BrCl3 (space group P21) by HSE06+D3 -> formation energy 0.02 eV/atom
monoclinic MgTa₂O₃N₂ (space group C2/m) by HSE06 -> calculated least direct gap 2.80 eV
rhombohedral Na₆As₂S₇ (space group R3) by r²SCAN -> volume 22.9 Å³/atom
hexagonal lithium cadmium borate by a calculation of effective masses (r2SCAN on HSE06's structure, without spin-orbit coupling) -> hole mass in the lightest direction 2.01 mₑ, hole mass in the heaviest direction 2.62 mₑ, holes' distance to the next band at their edge 0.60 eV, electrons' least distance to the next band, among the states near their edge 2.15 eV, holes' least distance to the next band, among the states near their edge 0.41 eV, distance from the electrons' edge to the other spin's 0.00 eV
orthorhombic CsSmHf₂O₆ (space group Pmc2₁) by r²SCAN -> static dielectric constant 26.4
monoclinic Ag₂SnBr₆ (space group Cm) by r2SCAN+rVV10 -> volume 28.4 Å³/atom
orthorhombic BaSrPb (space group Pnma) by a learned potential, Reuss's bound at 300 K, on a structure that the potential relaxed and DFT didn't -> Reuss bulk modulus at 300 K by a learned potential 25.4 GPa
orthorhombic TcP (space group Pnma) by r²SCAN -> formation energy -0.63 eV/atom
wolframite indium tantalate, temperature: 300, grain: 20 by Boltzmann equation in PET-MAD, on a structure that the potential relaxed and DFT didn't -> share of the lattice thermal conductivity that is tunnelling between modes at 300 K by the Boltzmann equation in a learned potential 3 %, share of the heat-carrying phonons' scattering that is by four-phonon collisions at 300 K by the Boltzmann equation in a learned potential 4 %, free path beyond which half of the heat is carried at 300 K by the Boltzmann equation in a learned potential 43.1 nm, mean lattice thermal conductivity in grains of 20 nm at 300 K by the Boltzmann equation in a learned potential 4.97 W/(m K)
Li2TbGa (space group Fm-3m), temperature: 300 by scattering in proportion to the density of states in r2SCAN with spin-orbit coupling -> Seebeck coefficient without doping at 300 K, with scattering in proportion to the density of states -18 μV/K
tetragonal MgGa₂Te₄ (space group I4̄) by G₀W₀@r2SCAN (with r2SCAN's spin-orbit coupling added) -> calculated least direct gap by G0W0 with spin-orbit coupling 2.52 eV, calculated excess of the least direct gap over the band gap by G0W0 with spin-orbit coupling 0.20 eV
scheelite-type strontium molybdate by r2SCAN, of the electrons alone, at long wavelengths -> refractive index 1.859, birefringence 0.002 [lab value: refractive index = 1.91 (at 589 nm)]
trigonal Ba₂CaSb₂ (space group P3̄m1) by r2SCAN+rVV10 -> magnetic moment 0.00 μB/atom
tetragonal BiThN (space group P4/nmm) by r²SCAN -> density 10.16 g/cm³, energy above competing phases 73 meV/atom, cohesive energy 5.70 eV/atom, states at Fermi level 0.20 per eV per atom
IBr2Cl (space group Pmma) by PET-OMAD, harmonic (on a structure that the potential relaxed and DFT didn't) -> lowest optical phonon at Γ (negative if imaginary) by a learned potential 26 cm⁻¹, highest phonon at Γ without the LO shift by a learned potential 261 cm⁻¹, lowest phonon among the waves that double the cell (negative if imaginary) by a learned potential 12 cm⁻¹, most imaginary phonon (negative, or 0 if there is none) by a learned potential 0 cm⁻¹, top of the phonon spectrum by a learned potential 261 cm⁻¹, mean phonon frequency by a learned potential 106 cm⁻¹
hexagonal KSmCu₂As₂ (space group P6₃/mmc) by r²SCAN -> density 5.79 g/cm³, energy above competing phases 30 meV/atom, states at Fermi level 0.25 per eV per atom